Simulation summary

Compound & Case & Functional & Remark & Result \\
\hline
clean molybdenum (110) surface & reaction Mo(CO)6 → Mo(CO)6* (between the inhibitors) at a full inhibitor layer of C6H6 (bound by C6H6 → C6H5* + ½ H2; 2.6 per nm²), 1.54 nm² periodic slab, gas held at 10 Pa & transition-state theory on r²SCAN+rVV10 & not checked against measurements; from a constrained structure, not a true saddle; the inhibitors move aside, over an unknown barrier; the top is only an upper limit; the top may be a constrained point on the way into the layer; with estimated vibrations & log10 of the net rate per site in s⁻¹, ignoring competing reactions (150 °C) -5.5; log10 of the net rate per site in s⁻¹, ignoring competing reactions (250 °C) -5.0; log10 of the net rate per site in s⁻¹, ignoring competing reactions (350 °C) -4.7 \\
a-SiO2 with an OH site density of 4.1 sites/nm² & MoO2Cl2 adsorbed on a full inhibitor layer of phenol (bound by phenol + OH* → C6H5O* + H2O; 4.1 per nm²), less one molecule per cell,, A = 1.45 nm² per cell & r²SCAN+rVV10 & not checked against measurements; one patch of a glass that a learned potential made; the slab has a lower form & molecular adsorption energy (negative if bound) -0.58 eV \\
Mo native oxide, modeled as a-MoO3 with 4.1 OH/nm² & reaction Ru(EtCp)2 → C14H17Ru* + H* (by C-H scission; Ru(EtCp)2 = bis(ethylcyclopentadienyl)ruthenium) at a full inhibitor layer of butanethiol (bound by BuSH + OH* → C4H9S* + H2O; 4.1 per nm²), 1.46 nm² periodic slab, gas held at 10 Pa & transition-state theory on optB88-vdW//r²SCAN+rVV10 & not checked against measurements; a higher saddle may lie on the way; a surface atom is drawn up, over an unknown barrier; from a constrained structure, not a true saddle; its electronic state is in doubt; one patch of a glass that a learned potential made; the product can fall back, so it assumes a further step that takes 1 s; with estimated vibrations & log10 of the net rate per site in s⁻¹, ignoring competing reactions (150 °C) -21.1; log10 of the net rate per site in s⁻¹, ignoring competing reactions (250 °C) -19.7; log10 of the net rate per site in s⁻¹, ignoring competing reactions (350 °C) -18.8 \\
clean cobalt (0001) surface & reaction Ru(EtCp)2 → Ru(EtCp)* + EtCp* (Ru(EtCp)2 = bis(ethylcyclopentadienyl)ruthenium) at a full inhibitor layer of trimethoxy(propyl)silane (bound by Si(nPr)(OMe)3 → SiC6H15O3* + ½ H2; 1.4 per nm²), less one molecule per cell,, A = 1.47 nm² per cell & r²SCAN+rVV10 & not checked against measurements; from a constrained structure, not a true saddle & transition-state energy (relative to the separated reactants) 0.18 eV; shift of the transition-state energy by the inhibitor (inhibited less uninhibited surface, each at its best site) 0.79 eV \\
clean rhodium (111) surface & reaction Hf(NMe2)4 → C8H23HfN4* + H* (by C-H scission; Hf(NMe2)4 = tetrakis(dimethylamido)hafnium) at a full inhibitor layer of aniline (bound by aniline → C6H6N* + ½ H2; 3.0 per nm²), less one molecule per cell,, 0.99 nm² periodic slab, gas held at 10 Pa & transition-state theory on optB88-vdW//r²SCAN+rVV10 & not checked against measurements; its electronic state is in doubt; r2SCAN+rVV10's magnetism here may be an artefact; with estimated vibrations & Arrhenius activation energy of the reaction from the adsorbed state (250 °C) 0.39 eV; log10 of the rate constant of the reaction from the adsorbed state in s⁻¹ (250 °C) 9.3; log10 of the reverse rate constant in s⁻¹ (250 °C) 7.9; log10 of the reaction probability per collision (250 °C) -0.2 \\
bare cubic TaN(100), distorted & HfCl4 adsorbed, A = 1.54 nm² per cell & r²SCAN+rVV10 & the ideal slab's distortion is peculiar to this cell & shortest distance from the molecule's Hf to the surface's N 2.07 Å; shortest distance from the molecule's Cl to the surface's Ta 2.53 Å; elongation of the molecule's most stretched Hf-Cl bond on adsorption 9 %; net Bader charge of the adsorbed molecule -0.74 e \\
amorphous HfO2 with 6.7 OH per nm² after the reaction O-H* + Ru(C6H6)(chd) → O-Ru(C6H6)(chd·H)* & reaction Ru(C6H6)(chd·H)* + H2 → RuH(C6H6)(chd·H)* + H* (with that H on an atom that held the fragment), 1.19 nm² periodic slab, gas held at 10 Pa & transition-state theory on HSE06-D3(BJ)//r²SCAN+rVV10 & not checked against measurements; a barrierless path may exist; a lower path may exist; one patch of a glass that a learned potential made; the product can fall back, so it assumes a further step that takes 1 s; with estimated vibrations & log10 of the net rate per site in s⁻¹, ignoring competing reactions (150 °C) -16.5; log10 of the net rate per site in s⁻¹, ignoring competing reactions (250 °C) -13.9; log10 of the net rate per site in s⁻¹, ignoring competing reactions (350 °C) -13.4; log10 of the net rate per site in s⁻¹, ignoring competing reactions (450 °C) -13.1 \\
bare C54-TiSi2(001) slab & H2 adsorbed on a full inhibitor layer of aniline (bound by aniline → C6H6N* + H*; 4.5 per nm²), A = 1.57 nm² per cell & rev-vdW-DF2//r²SCAN+rVV10 & r2SCAN+rVV10 missed its lab check on layers' densities and losses; the slab has a lower form & molecular adsorption energy (negative if bound) -0.14 eV \\
bare TiN(100) surface & reaction Mo(CO)6 → Mo(CO)5* + CO* at a full inhibitor layer of acetic acid (bound by AcOH → C2H3O2* + ½ H2; 5.6 per nm²), A = 1.78 nm² per cell & rev-vdW-DF2//r²SCAN+rVV10 & not checked against measurements & transition-state energy (relative to the separated reactants) 1.32 eV; activation barrier (from the adsorbed state) 1.69 eV; shift of the transition-state energy by the inhibitor (inhibited less uninhibited surface, each at its best site) 1.89 eV; reaction energy (from the separated reactants to the adsorbed products) 1.07 eV \\
clean copper (111) surface & reaction Ru(EtCp)(NC4H4) → Ru(EtCp)* + NC4H4* (Ru(EtCp)(NC4H4) = (ethylcyclopentadienyl)(pyrrolyl)ruthenium) at a full inhibitor layer of aniline (bound by aniline → C6H6N* + ½ H2; 5.4 per nm²), less one molecule per cell,, 1.48 nm² periodic slab, gas held at 10 Pa & transition-state theory on rev-vdW-DF2//r²SCAN+rVV10 & not checked against measurements; a higher saddle may lie on the way; a surface atom is drawn up, over an unknown barrier; from a constrained structure, not a true saddle; with estimated vibrations & log10 of the rate constant of the reaction from the adsorbed state in s⁻¹ (250 °C) -14.6 \\
NH2- and H-passivated Si(100)-(2×1) with one of each on every dimer and the NH2 groups lined up on a single side of the row & MoO2Cl2 adsorbed on a full inhibitor layer of butanethiol (bound by BuSH + NH2* → C4H9S* + NH3; 3.4 per nm²), 1.18 nm² periodic slab, gas held at 10 Pa & transition-state theory on HSE06-D3(BJ)//r²SCAN+rVV10 & not checked against measurements; with estimated vibrations & log10 of the equilibrium fractional coverage by the intact molecule, ignoring reactions (400 °C) -9.6 \\
amorphous Si3N4 with 4.3 NH2 and 4.3 NH per nm² & reaction C4H11O3Si* + H2O → Si(nBu)(OH)3 + OH* at a full inhibitor layer of butyltrihydroxysilane (bound by Si(nBu)(OH)3 + NH2* → SiC4H11O3* + NH3; 3.4 per nm²), 1.16 nm² cell, gas at 10 Pa & transition-state theory on optB88-vdW//r²SCAN+rVV10 & r2SCAN+rVV10 missed its lab check on layers' densities and losses; its edge-sharing tetrahedra may be unusually reactive; one patch of a glass that a learned potential made; the slab has a lower form & Arrhenius activation energy of the reaction from the adsorbed state (250 °C) 1.72 eV; log10 of the rate constant of the reaction from the adsorbed state in s⁻¹ (250 °C) -4.8; log10 of the reverse rate constant in s⁻¹ (250 °C) 1.0; Arrhenius activation energy of desorption of the gaseous product (250 °C) 1.33 eV; log10 of the rate constant of desorption of the gaseous product in s⁻¹ (250 °C) 7.1; log10 of the reaction probability per collision (250 °C) -16.9 \\
amorphous Al2O3 with 7.2 OH per nm² & reaction C10H23OSi* + H2 → C10H24OSi + H* at a full inhibitor layer of (dimethylamino)dimethyl(octyl)silane (bound by SiMe2(nOct)(NMe2) + H* → SiC10H23* + C2H7N; 2.7 per nm²), 1.11 nm² cell & HSE06-D3(BJ)//r²SCAN+rVV10 & r2SCAN+rVV10 missed its lab check on layers' densities and losses; one patch of a glass that a learned potential made; the slab has a lower form & reaction energy (from the separated reactants to the adsorbed products) 1.49 eV; reaction energy (from the separated reactants to the separated products) 2.54 eV; desorption energy of the gaseous product 1.06 eV \\
wz-CoO(0001) with 5.7 bridging OH nm⁻², as a model of the native oxide on cobalt & H2O adsorbed on a full inhibitor layer of butylphosphonic acid (bound by BuPO3H2 → PC4H10O3* + H*; 2.8 per nm²), A = 1.40 nm² per cell & optB88-vdW//r²SCAN+rVV10 & r2SCAN+rVV10 missed its lab check on layers' densities and losses; includes a rearrangement of the surface; this method nearly closes the oxide's gap & molecular adsorption energy (negative if bound) -0.59 eV \\
clean tungsten (110) surface & reaction Hf(OiPr)4 → Hf(OiPr)3* + OiPr* (Hf(OiPr)4 = tetraisopropoxohafnium) at a full inhibitor layer of butanethiol (bound by BuSH → C4H9S* + ½ H2; 6.1 per nm²), A = 1.48 nm² per cell & optB88-vdW//r²SCAN+rVV10 & not checked against measurements; a structure isn't fully relaxed; from a constrained structure, not a true saddle & transition-state energy (relative to the separated reactants) 8.20 eV; activation barrier (from the adsorbed state) 9.22 eV; shift of the transition-state energy by the inhibitor (inhibited less uninhibited surface, each at its best site) 11.26 eV \\
hydroxylated monoclinic ZrO2(-111), with 4.5 bridging OH per nm² & bis(acetylacetonato)dicarbonylruthenium adsorbed, 1.33 nm² cell & transition-state theory on optB88-vdW//r²SCAN+rVV10 & not checked against measurements; crowded by its periodic images; includes a rearrangement of the surface; the adsorbed molecule has a nearly broken bond & Arrhenius activation energy of molecular desorption (250 °C) 2.01 eV; log10 of the rate constant of molecular desorption in s⁻¹ (150 °C) -2.6; log10 of the rate constant of molecular desorption in s⁻¹ (250 °C) 2.0; log10 of the rate constant of molecular desorption in s⁻¹ (350 °C) 5.1; log10 of the rate constant of molecular desorption in s⁻¹ (450 °C) 7.4 \\
bare TiC(100) surface & reaction HfCp(NMe2)3 → C11H22HfN3* + H* (by C-H scission; HfCp(NMe2)3 = (cyclopentadienyl)tris(dimethylamido)hafnium), A = 1.21 nm² per cell & rev-vdW-DF2//r²SCAN+rVV10 & r2SCAN+rVV10 missed its lab check on barriers & activation barrier (from the adsorbed state) 1.09 eV; transition-state energy (relative to the separated reactants) -0.27 eV \\
Si-OH/Ge-H-terminated Si0.5Ge0.5(100), every dimer having OH on its Si and H on its Ge, on alternate sides of the row & reaction O-[C3H9Si]* + HfCl4 → O-HfCl3* + [C3H9Si]Cl at a full inhibitor layer of (dimethylamino)trimethylsilane (bound by SiMe3(NMe2) + H* → SiC3H9* + C2H7N; 3.3 per nm²), 1.22 nm² periodic slab, gas held at 10 Pa & transition-state theory on rev-vdW-DF2//r²SCAN+rVV10 & not checked against measurements; a higher saddle may lie on the way; one random arrangement of the alloy; with estimated vibrations & Arrhenius activation energy of the reaction from the adsorbed state (250 °C) 2.63 eV; log10 of the rate constant of the reaction from the adsorbed state in s⁻¹ (250 °C) -13.2; log10 of the reverse rate constant in s⁻¹ (250 °C) 8.2; log10 of the reaction probability per collision (250 °C) -27.9 \\
hydroxylated rutile SnO2(110) (4.7 terminal and 4.7 bridging OH per nm²) & reaction O-[C3H9Si]* + MoCl5 → O-MoCl4* + [C3H9Si]Cl at a full inhibitor layer of (dimethylamino)trimethylsilane (bound by SiMe3(NMe2) + H* → SiC3H9* + C2H7N; 2.3 per nm²), 1.29 nm² periodic slab, gas held at 10 Pa & transition-state theory on r²SCAN+rVV10 & not checked against measurements; from a constrained structure, not a true saddle; sensitive to the slab's thickness; with estimated vibrations & log10 of the prefactor of the reaction from the adsorbed state in s⁻¹ (400 °C) 12.4; log10 of the rate constant of the reaction from the adsorbed state in s⁻¹ (400 °C) -8.5 \\
amorphous Ta2O5 with 4.7 OH per nm² & tricarbonyl(trimethylenemethane)ruthenium adsorbed on a full inhibitor layer of butylphosphonic acid (bound by BuPO3H2 + OH* → PC4H10O3* + H2O; 4.7 per nm²), 1.27 nm² cell & optB88-vdW//r²SCAN+rVV10 & not checked against measurements; one patch of a glass that a learned potential made; the slab has a lower form & molecular adsorption energy (negative if bound) -0.72 eV \\
buckled-dimer p(2×2) phase of the clean (100) face of germanium & Si2H6 adsorbed, 1.28 nm² periodic slab, gas held at 10 Pa & transition-state theory on rev-vdW-DF2//r²SCAN+rVV10 & this method missed its lab check on desorption & log10 of the equilibrium fractional coverage by the intact molecule, ignoring reactions (250 °C) -7.4 \\